ωB97M(2)//PBE0-D3(BJ) gives the gas-phase reaction GeCl3(NH2) → GeCl3 + NH2 (remark: not checked against measurements) an enthalpy of bond dissociation at 298 K of 360.3 kJ/mol.
ωB97M-V//PBE0-D3(BJ) gives the gas-phase reaction ScCp2Et → ScCp2 + Et (remark: not checked against measurements) an enthalpy of bond dissociation at 298 K of 244.6 kJ/mol, a Gibbs free energy of reaction at 298 K and 1 bar of 183 kJ/mol, a Gibbs free energy of reaction at 500 K and 1 bar of 143 kJ/mol and a Gibbs free energy of reaction at 700 K and 1 bar of 104 kJ/mol.
r²SCAN-D4//PBE0-D3(BJ) gives the gas-phase reaction ZrCp2Cl2 → ZrCp2Cl + Cl (remark: not checked against measurements) an enthalpy of bond dissociation at 298 K of 426.3 kJ/mol.
PBE0-D3(BJ) gives the gas-phase reaction TeH(OEt) → TeH + OEt (remark: not checked against measurements; spin-orbit coupling is treated only roughly) an enthalpy of bond dissociation at 298 K of 186.9 kJ/mol and a reaction entropy at a temperature of 298 K and a pressure of 1 bar of 153 J/(mol K).
CCSD(T)//PBE0-D3(BJ) gives the gas-phase reaction Zn(NH2)2 → Zn(NH2) + NH2 (remark: not checked against measurements) an enthalpy of bond dissociation at 298 K of 367.4 kJ/mol.
r²SCAN-D4//PBE0-D3(BJ) gives the gas-phase reaction Ti(OMe)4(thf) → Ti(OMe)4 + THF (thf: tetrahydrofuran) (remark: not checked against measurements) an enthalpy of bond dissociation at 298 K of 42.2 kJ/mol.
CCSD(T)//PBE0-D3(BJ) gives the gas-phase reaction InMe(OH)2 → In(OH)2 + Me (remark: not checked against measurements) an enthalpy of bond dissociation at 298 K of 262.7 kJ/mol.
ωB97M(2)//PBE0-D3(BJ) gives the gas-phase reaction Si(SiMe3)F3 → SiF3 + SiMe3 an enthalpy of bond dissociation at 298 K of 363.2 kJ/mol.
ωB97M(2)//PBE0-D3(BJ) predicts that the gas-phase reaction SnH2(py) → SnH2 + pyridine (py: pyridine) (remark: not checked against measurements) has an enthalpy of bond dissociation at 298 K of 95.7 kJ/mol.
ωB97M-V//PBE0-D3(BJ) predicts that the gas-phase reaction Ti(MeCp)(NEt2)3 → Ti(MeCp)(NEt2)2 + NEt2 (remark: not checked against measurements) has an enthalpy of bond dissociation at 298 K of 246.1 kJ/mol, a Gibbs free energy of reaction at 298 K and 1 bar of 176 kJ/mol, a Gibbs free energy of reaction at 500 K and 1 bar of 130 kJ/mol and a Gibbs free energy of reaction at 700 K and 1 bar of 85 kJ/mol.
CCSD(T)//PBE0-D3(BJ) gives the gas-phase reaction FeCpMe(CO)2 → FeCp(CO)2 + Me (remark: a large T1 diagnostic) an enthalpy of bond dissociation at 298 K of 208.1 kJ/mol.
CCSD(T)//PBE0-D3(BJ) gives the gas-phase reaction Te(iBu)2 → Te(iBu) + iBu an enthalpy of bond dissociation at 298 K of 224.2 kJ/mol.
CCSD(T)//PBE0-D3(BJ) gives the gas-phase reaction TeMe(OSiMe3) → TeMe + OSiMe3 (remark: not checked against measurements; spin-orbit coupling is treated only roughly) an enthalpy of bond dissociation at 298 K of 277.3 kJ/mol.
PBE0-D3(BJ) predicts that the gas-phase reaction GaCl3(PH3) → GaCl3 + PH3 (remark: this method missed its lab check) has an enthalpy of bond dissociation at 298 K of 71.7 kJ/mol and a reaction entropy at a temperature of 298 K and a pressure of 1 bar of 135 J/(mol K).
PBE0-D3(BJ) predicts that the gas-phase reaction Si(OMe)3(OSiH3) → Si(OMe)3 + OSiH3 (remark: not checked against measurements) has an enthalpy of bond dissociation at 298 K of 567.2 kJ/mol and a reaction entropy at a temperature of 298 K and a pressure of 1 bar of 175 J/(mol K).
CCSD(T)//PBE0-D3(BJ) gives the gas-phase reaction TaO(NMe2)3 → TaO(NMe2)2 + NMe2 (remark: not checked against measurements) an enthalpy of bond dissociation at 298 K of 383.3 kJ/mol.
PBE0-D3(BJ) predicts that the gas-phase reaction WO2(OEt)2 → WO2(OEt) + OEt (remark: not checked against measurements) has an enthalpy of bond dissociation at 298 K of 429.9 kJ/mol and a reaction entropy at a temperature of 298 K and a pressure of 1 bar of 190 J/(mol K).
ωB97M(2)//PBE0-D3(BJ) predicts that the gas-phase reaction InMe2(vinyl) → InMe2 + vinyl (remark: not checked against measurements) has an enthalpy of bond dissociation at 298 K of 306.6 kJ/mol.
ωB97M-V//PBE0-D3(BJ) gives the gas-phase reaction IrF4 → IrF3 + F (remark: not checked against measurements) an enthalpy of bond dissociation at 298 K of 372.7 kJ/mol, a Gibbs free energy of reaction at 298 K and 1 bar of 328 kJ/mol, a Gibbs free energy of reaction at 500 K and 1 bar of 297 kJ/mol and a Gibbs free energy of reaction at 700 K and 1 bar of 267 kJ/mol.
ωB97M(2)//PBE0-D3(BJ) gives the gas-phase reaction BaI2 → BaI + I (remark: not checked against measurements) an enthalpy of bond dissociation at 298 K of 356.2 kJ/mol.
ωB97M(2)//PBE0-D3(BJ) predicts that the gas-phase reaction Ag(mmp) → Ag + mmp (mmp: 1-methoxy-2-methyl-2-propoxo) (remark: not checked against measurements) has an enthalpy of bond dissociation at 298 K of 214.8 kJ/mol.
r²SCAN-D4//PBE0-D3(BJ) gives the gas-phase reaction Co(MeCp)(CO)2 → Co(MeCp)(CO) + CO (remark: this method missed its lab check) an enthalpy of bond dissociation at 298 K of 195.8 kJ/mol.
r²SCAN-D4//PBE0-D3(BJ) predicts that the gas-phase reaction Hf(SiH3)Cl3 → Hf(SiH3)Cl2 + Cl (remark: not checked against measurements) has an enthalpy of bond dissociation at 298 K of 527.3 kJ/mol.
PBE0-D3(BJ) predicts that the gas-phase reaction Al(tfac)3 → Al(tfac)2 + tfac (tfac: trifluoroacetylacetonato) (remark: not checked against measurements) has an enthalpy of bond dissociation at 298 K of 403.1 kJ/mol and a reaction entropy at a temperature of 298 K and a pressure of 1 bar of 218 J/(mol K).
CCSD(T)//PBE0-D3(BJ) gives the gas-phase reaction Zr(NMe2)(OMe)3 → Zr(NMe2)(OMe)2 + OMe (remark: not checked against measurements) an enthalpy of bond dissociation at 298 K of 470.1 kJ/mol.
r²SCAN-D4//PBE0-D3(BJ) predicts that the gas-phase reaction W(C2Me2)(CO)5 → W(CO)5 + butyne (C2Me2: 2-butyne, butyne: 2-butyne) (remark: this method missed its lab check) has an enthalpy of bond dissociation at 298 K of 129.4 kJ/mol.
CCSD(T)//PBE0-D3(BJ) gives the gas-phase reaction Ba(NEt2)2 → Ba(NEt2) + NEt2 (remark: not checked against measurements) an enthalpy of bond dissociation at 298 K of 264.4 kJ/mol.
CCSD(T)//PBE0-D3(BJ) predicts that the gas-phase reaction IrCp(vtms)(CO) → IrCp(CO) + SiMe3(vinyl) (vtms: vinyltrimethylsilane) (remark: not checked against measurements; a ground state's spin is unsure) has an enthalpy of bond dissociation at 298 K of 268.3 kJ/mol.
r²SCAN-D4//PBE0-D3(BJ) gives the gas-phase reaction P(NHtBu)3 → P(NHtBu)2 + NHtBu (remark: not checked against measurements) an enthalpy of bond dissociation at 298 K of 282.7 kJ/mol.
r²SCAN-D4//PBE0-D3(BJ) predicts that the gas-phase reaction PtF6 → PtF5 + F (remark: not checked against measurements; the functionals disagree widely; spin-orbit coupling is treated only roughly) has an enthalpy of bond dissociation at 298 K of 271.7 kJ/mol.
ωB97M(2)//PBE0-D3(BJ) gives the gas-phase reaction W(NEt2)5 → W(NEt2)4 + NEt2 (remark: not checked against measurements) an enthalpy of bond dissociation at 298 K of 178.1 kJ/mol.
PBE0-D3(BJ) predicts that the gas-phase reaction GaH2(NiPr2) → GaH2 + NiPr2 (remark: not checked against measurements) has an enthalpy of bond dissociation at 298 K of 316.9 kJ/mol and a reaction entropy at a temperature of 298 K and a pressure of 1 bar of 182 J/(mol K).